Simulation summary

Task: estimate the DFT-r2SCAN result for MnFe3Ni4 in I4/mmm.
Answer: net magnetization 1.93 Bohr magnetons per atom

Task: estimate the r²SCAN+rVV10 result for Cd3SiAs6 in Pnn2.
Answer: net magnetization 0.00 Bohr magnetons per atom

Q: What does r²SCAN+rVV10 give for Cd4ZnTe5 in R3m?
A: The net magnetization is 0.00 Bohr magnetons per atom.

Task: estimate the DFT-HSE06 result for K6Mg3As4S14 in I213.
Answer: net magnetization 0.00 Bohr magnetons per atom

Task: estimate the r²SCAN+rVV10 result for InSbS4 in P2/m.
Answer: net magnetization 0.00 Bohr magnetons per atom

Task: estimate the HSE06+D3 result for PbSnTeSe in R3m.
Answer: net magnetization 0.00 Bohr magnetons per atom

Task: estimate the DFT-HSE06 result for Mg2In2O5 in Cmcm.
Answer: net magnetization 0.00 Bohr magnetons per atom

Task: estimate the DFT-r2SCAN result for LiH in P63/mmc.
Answer: net magnetization 0.00 Bohr magnetons per atom

Q: What does r²SCAN+rVV10 give for LiGaSb4 in F222?
A: The net magnetization is 0.00 Bohr magnetons per atom.

Q: What does DFT-r2SCAN give for Li5Ca2Mg5C6P6 in P3m1?
A: The net magnetization is 0.00 Bohr magnetons per atom.

Q: What does DFT-r2SCAN give for CuZn3Ga2 in P4/mmm?
A: The net magnetization is 0.00 Bohr magnetons per atom.

Q: What does DFT-r2SCAN give for Zr2O in I41/amd?
A: The net magnetization is 0.00 Bohr magnetons per atom.